Calculated properties

oxygen vacancy with an added hydrogen atom near the interface of amorphous Al2O3 deposited on monolayer WSe2, 1.7 Å into the amorphous Al2O3 from interface 1 by HSE06+D3(BJ) (remark: one site in one model; not checked against measurements) → passivation reaction energy (negative if exothermic) exchanging atoms with H2 molecules (Fermi level at mid-gap of monolayer WSe2) -0.52 eV
reaction HI* → H* + I* on Ru(0001) precovered with 1.9 chd per nm², 1.59 nm² cell, chd: 1,3-cyclohexadiene by RPBE//rev-vdW-DF2 (remark: not checked against measurements) → reaction energy (each species adsorbed separately) -2.33 eV
bilayer of H-MoSTe (S-Mo-Te from the bottom) on H-MoSTe (Te-Mo-S from the bottom) in AbA BcB stacking, sites lettered from the bottom, anions in capitals by rev-vdW-DF2 with spin-orbit coupling (remark: not checked against measurements) → valence band maximum relative to the vacuum above (at Γ) -3.882 eV, share of the valence band maximum on layer 1 from the bottom 47 %, share of the valence band maximum on layer 2 from the bottom 53 %, conduction band minimum relative to the vacuum above (at 0.56 of the way from Γ to K) -3.657 eV, share of the conduction band minimum on layer 1 from the bottom 78 %, share of the conduction band minimum on layer 2 from the bottom 22 %
gas-phase insertion reaction of SiF2 with VCl4 giving V(SiClF2)Cl3 by ωB97X-D3(BJ) → activation entropy at 298 K and 1 bar (from separated reactants, doublet path) -139.2 J/(mol K), zero-point contribution to the activation enthalpy (from separated reactants, doublet path) 1.6 kJ/mol